Computed values

Within PBE+D3(BJ), tetragonal ordered Hg$_{0.5}$Zn$_{0.5}$SnO$_{2}$ in P4/nmm is found to have a density of states within about 0.4 eV of the Fermi energy of 0.205 states/eV per atom.
Within PBEsol, orthorhombic ordered In$_{0.4}$Ga$_{0.4}$Al$_{0.2}$N in Imm2 (ε$_{biax}$ = +2% in the (001) plane) is found to have a volume per atom of 12.9 Å³/atom.